First-principles data

Eu₂Pt in Pa-3, No. 205 was studied in PBE, where its maximum atomic magnetic moment μ_max equals 6.73 μB, its magnetization equals 1.71 T, its absolute value of the spin polarization at E_F equals 81 % and its E(lowest non-FM order) − E(FM) equals 10 meV per magnetic atom. Within r2SCAN, NaVSe2 in R-3m is found to have a maximum atomic magnetic moment μ_max of 1.87 μB, a magnetization of 0.28 T and an E(lowest non-FM order) − E(FM) of 0.0 meV per magnetic atom. Within r2SCAN, Y₂Ni₉Ga in Cmmm, No. 65 is found to have a maximum atomic magnetic moment μ_max of 0.45 μB, a magnetization of 0.14 T, an absolute value of the spin polarization at E_F of 46 % and an E(lowest non-FM order) − E(FM) of 5 meV per magnetic atom. SrGd₆Pd₃ in P6₃mc, No. 186 was studied in r2SCAN, where its maximum atomic magnetic moment μ_max equals 7.37 μB, its magnetization equals 1.96 T, its absolute value of the spin polarization at E_F equals 39 % and its E(lowest non-FM order) − E(FM) equals 22 meV per magnetic atom. Within r2SCAN, NiCoMn₂Se₄ in P1, No. 1 (remark: the magnetic order is undecided) is found to have a maximum atomic magnetic moment μ_max of 4.19 μB and a magnetization of 0.32 T. Within r2SCAN, KNbF₅ in C2/c, No. 15 (remark: the magnetic order is undecided) is found to have a maximum atomic magnetic moment μ_max of 0.47 μB, a magnetization of 0.09 T and an E(lowest non-FM order) − E(FM) of 0.0 meV per magnetic atom. Within r2SCAN, Ti₂NbRh in Fm-3m, No. 225 is found to have a maximum atomic magnetic moment μ_max of 0.60 μB, a magnetization of 0.21 T, an absolute value of the spin polarization at E_F of 23 % and an E(lowest non-FM order) − E(FM) of 1.4 meV per magnetic atom. Within r2SCAN+U+rVV10, LiTi2Cl6 in P-1 (remark: the magnetic order is undecided) is found to have a maximum atomic magnetic moment μ_max of 1.19 μB, a magnetization of 0.18 T and an E(lowest non-FM order) − E(FM) of 0.9 meV per magnetic atom.